monoclinic OsVTe₃ (space group No. 11) | r2SCAN+rVV10 | volume per atom 25.6 A^3/atom
tetragonal Zr₂Cu₂In (space group No. 136) | DFT (r2SCAN) (remark: the magnetic order is undecided) | largest atomic magnetic moment 0.22 Bohr magnetons | spontaneous magnetization 0.10 T | Fermi-level spin polarization magnitude 10 % | energy change from FM to the most stable non-FM ordering 3 meV per magnetic atom
CuSbSe (space group Pmn21), (120) surface | DFT (r2SCAN) | surface energy σ 0.37 J/m2
AgIn31Sn16S16 (space group P2) | r2SCAN+rVV10 | volume per atom 30.2 A^3/atom
(102) tetragonal AgCuAl₂S₄ surface (space group No. 121) | DFT (r2SCAN) | surface energy σ 0.54 J/m2
(100) tetragonal KPt₄Si₄ surface (space group No. 97) | RPBE | carbon adsorption energy calculated with the RPBE functional 2.764 eV | ΔE_ads(CH₃) at the RPBE level 0.08 eV | RPBE ΔΔE_ads (C − CH₃) 2.68 eV
ScCrO3 (space group Pnma) | r2SCAN+U | ΔHf -3.14 eV/atom
pirquitasite (Ag₂ZnSnS₄) (space group No. 82), elements: Ag and Sn | r2SCAN+rVV10 | ΔE for the lowest-energy Ag↔Sn site swap 2.87 eV
cubic RhSbTe (space group No. 198) | hybrid DFT (HSE06) | computed smallest direct gap 1.00 eV | computed Eg (with SOC) 0.75 eV
monoclinic PbTb₂Te₄ (space group No. 10) | r2SCAN+rVV10 | volume per atom 35.5 A^3/atom
Na2HgSnS4 (space group I-4) | DFT (r2SCAN) | ΔHf -0.80 eV/atom
α-quartz SiO₂, B_Si center | r2SCAN, against HSE06's band edges | deepest defect level measured from the nearest band edge 2.92 eV | energy of the defect's acceptor level (E_VBM = 0) 2.92 eV | defect capture barrier Eb (classical) 1.80 eV | acceptor-related emission peak energy 3.32 eV
orthorhombic Li₂Ba₄Cd₃As₆ (space group No. 63) | a fit to the RPA's screening (on r2SCAN's bands) | inverse screening length 1.18 Å⁻¹
monoclinic Y₄N₃ (space group No. 12) | DFT (r2SCAN) | crystallographic density Dx 5.49 g/cm³ | energy relative to competing phases 33 meV per atom | cohesive energy 6.05 eV/atom | density of states at the Fermi level 0.30 per eV per atom
NbNiB3 (space group Cmcm) | DFT (r2SCAN) | bulk modulus K 282 GPa
(102̄) monoclinic Sb₃AsTe₆ surface (space group No. 11) | r2SCAN+rVV10 | valence band maximum below the vacuum level 4.74 eV